DFT results

Crystal & Symmetry & Case & Method & Remark & Result \\
\hline
zinc-blende InSb & F-43m & H on Sb's site & DD-RSH-CAM & this charge state isn't settled & r_min(H–In), charge state q = 0 1.78 Å; Δr(H) from the lattice site, q = 0 1.04 Å \\
O1 Zn1 & - & zinc-site iron, q = +1, S = 5/2, without phonon–carrier scattering, n_def = 1×10²⁰ cm⁻³ & PBEsol (partly with r2SCAN force constants) + T-matrix and Boltzmann transport & the same calculation in r2SCAN missed its lab check on dopants that give free carriers; the defect's scattering is probably a little low; leaves out scattering by the defect's spin or reorientation; the longest shear waves are probably too slow & mean phonon-defect scattering rate τ⁻¹ at 0.5 THz from the force-constant perturbation VK alone 0.0032 ns⁻¹; mean phonon-defect scattering rate τ⁻¹ at 1 THz from the force-constant perturbation VK alone 0.048 ns⁻¹ \\
amorphous In-Ga-Zn-O (In:Ga:Zn = 10:1:1) & - & O atom (bonded to 2 In and 2 Zn; 3.10 Å from the defect) at interstitial H (charge +1; as a hydroxyl; nearest metals Zn at 2.4 Å, In at 2.6 Å, Ga at 2.6 Å, In at 2.7 Å and In at 2.8 Å) & DFT-r2SCAN & not checked against measurements; a learned potential made the glass; without the cell's charged background, about 0.2 eV higher per unit of positive charge; with the core hole its sign may differ & initial-state chemical shift of the O 1s binding energy from its mean in the defect-free film -0.44 eV; defect-induced initial-state shift in the O 1s binding energy of the same atom 0.11 eV \\
amorphous In-Ga-Zn-O (In:Ga:Zn = 2:1:1) & - & O atom (bonded to 3 In; 3.02 Å from the defect) at an O vacancy (charge 0; the missing O was bonded to 1 In, 1 Ga and 1 Zn; nearest metals Ga at 1.4 Å, In at 1.8 Å, Zn at 2.0 Å, In at 3.6 Å and In at 3.8 Å) & DFT-r2SCAN & not checked against measurements; a learned potential made the glass; with the core hole its sign may differ & initial-state chemical shift of the O 1s binding energy from its mean in the defect-free film -0.75 eV; defect-induced initial-state shift in the O 1s binding energy of the same atom 0.09 eV \\
dissociation of adsorbed SiHBr₂ into adsorbed SiBr₂ and adsorbed H on the Si-terminated (021) surface of C49-TiSi₂ (indexed with a < c < b) & - & - & RPBE//rev-vdW-DF2 & not checked against measurements & reaction energy with each species adsorbed separately -0.29 eV \\
amorphous SiO₂ surface bearing 4.1 OH groups per nm² & - & reaction MoOF4 → MoOF3* + F* at a full inhibitor layer of (dimethylamino)trimethylsilane (bound by SiMe3(NMe2) + H* → SiC3H9* + C2H7N; 2.8 per nm²), simulation cell cross-section 1.45 nm² & HSE06-D3(BJ)//r2SCAN+rVV10 & not checked against measurements; an unconfirmed saddle; one patch of a glass that a learned potential made; the slab has a lower form & apparent barrier (transition state vs. separated reactants) 0.61 eV; barrier height measured from the adsorbed state 1.15 eV; shift of the transition-state energy by the inhibitor, inhibited less uninhibited surface, each at its best site 0.77 eV \\
the gas-phase reaction NbEtCl4 → NbCl4 + Et & - & - & a collision-limit estimate on ωB97M-V//PBE0-D3(BJ) & not checked against measurements & maximum possible log10 k∞ at 200 °C, k∞ in s⁻¹ 3.8; maximum possible log10 k∞ at 300 °C, k∞ in s⁻¹ 6.6; maximum possible log10 k∞ at 400 °C, k∞ in s⁻¹ 8.5 \\
MoO(OH)Cl₂* dissociation to Mo(OH)Cl₂* and O* on the Mo/N termination of β-Mo₂N(001) & - & - & rev-vdW-DF2 & this method puts whole depositions too far uphill & reaction energy with each species adsorbed separately 1.05 eV \\
organosilicate glass (SiCOH) with CH3/Si = 1/3 (Si₃₀C₁₀O₅₅H₃₀ model) & - & reaction Si-CH3 + HF → Si-F + CH4 of one molecule with one Si-CH3 bond, at a typical Si–C linkage of 1.83 Å, target Si bonded to 3 O and 1 C, leaving C to 3 H and 1 Si, with Si–C–X angles of 110°, 110° and 112° & transition-state theory on r2SCAN+rVV10 & not checked against measurements; the glass is a bond-switching model; no tunnelling or back reaction & lg A at 25 °C (prefactor A in s⁻¹, incl. ZPVE contribution) 13.5; lg k at 400 °C (rate constant k in s⁻¹, reactant molecule already beside the bond) -1.1; log10 of the rate in s⁻¹, normalized per bond, at the equilibrium gas loading for 1 bar and 400 °C -4.7; lg A at 400 °C (prefactor A in s⁻¹, incl. ZPVE contribution) 12.6; lg k at 900 °C (rate constant k in s⁻¹, reactant molecule already beside the bond) 4.4; log10 of the rate in s⁻¹, normalized per bond, at the equilibrium gas loading for 1 bar and 900 °C -0.3 \\
gas-phase dissociative electron attachment e⁻ + Rh(MeCp)(C2H4) → Rh(MeCp)⁻ + C2H4 & - & - & r2SCAN-D4//ωB97X-D3(BJ) & not checked against measurements & thermochemical threshold Eth(0 K) 1.39 eV \\
Sn-for-S substitution in a freestanding 2H-phase MoS₂ monolayer & - & - & dielectric-dependent range-separated hybrid r2SCAN & such values missed their lab check & E(0/1-) - E_VBM 1.90 eV; E_CBM - E(0/1-) 0.85 eV; defect level ε(0/-1) with respect to the vacuum level -4.76 eV; E(1-/2-) - E_VBM 2.84 eV; E_CBM - E(1-/2-) -0.09 eV; defect level ε(-1/-2) with respect to the vacuum level -3.82 eV \\
free pair of neutral rhodium and gold atoms & - & lowest electronic state found, relative to the separated-atom limit & scalar-relativistic ωB97M-V & not checked against measurements & E_int at R = 0.4 Å 7984.0 eV; E_int at R = 0.45 Å 5546.8 eV; E_int at R = 0.5 Å 3959.0 eV; E_int at R = 0.6 Å 2170.6 eV; E_int at R = 0.7 Å 1250.3 eV; E_int at R = 0.8 Å 730.6 eV \\
amorphous In-Ga-Zn-O (In:Ga:Zn = 4:2:3) & - & O atom (bonded to 2 In and 2 Zn; 3.72 Å from the defect) at interstitial H (charge -1; as a hydroxyl; nearest metals Zn at 2.6 Å, In at 2.6 Å, In at 2.7 Å, Ga at 2.8 Å and Ga at 3.1 Å) & HSE06 on r2SCAN geometries & such values missed their lab check; a learned potential made the glass; it may ionize in a larger cell; metals trap two of the electrons, and in HSE06 such forms are almost never as stable as charge +1; the sign means little, as η is near 1 & C_Q(¹⁷O) 2.69 MHz \\
a-Si₃N₄ slab terminated by NH₂ (4.3 nm⁻²) and NH (4.3 nm⁻²) & - & full inhibitor layer of pivalic acid (bound by tBuCOOH + NH2* → C5H9O2* + NH3), lateral cell area 1.16 nm², 3.4 molecules per square nanometre & r2SCAN+rVV10 & one patch of a glass that a learned potential made; the slab has a lower form & slab E_HOMO (vacuum level = 0) -5.04 eV; slab CBM vs. vacuum -1.04 eV \\
the gas-phase ligand exchange Rh(acac)(cod) + Al(CH3)3 → Rh(CH3)(cod) + Al(acac)(CH3)2 & - & acac: acetylacetonate, cod: 1,5-cyclooctadiene & PW6B95-D3(BJ)//ωB97X-D3(BJ) & not checked against measurements; one step's saddle wasn't found in DFT & H(TS) − ΣH(isolated starting reactants) at 298 K for step 2 of 2 on the singlet path -91.2 kJ/mol \\
N2 O1 Si2 & Cmc2₁ & silicon vacancy defect, in the q = 0 charge state & DFT-r2SCAN & the vacancy's electrons may be shared out unevenly & net Bader charge of one nitrogen atom located 1.0 Å from the centre of the defect 0.02 e; net Bader charge of one nitrogen atom located 1.9 Å from the centre of the defect -1.25 e; net Bader charge of one nitrogen atom located 2.0 Å from the centre of the defect -1.18 e; net Bader charge of one silicon atom located 2.1 Å from the centre of the defect 2.34 e; net Bader charge of one silicon atom located 2.2 Å from the centre of the defect 2.38 e; net Bader charge of one oxygen atom located 2.5 Å from the centre of the defect -1.52 e \\